Simulation summary

PBEsol+U gives AuCrS2 in R-3m a net spin moment of 0.0 μ_B/atom.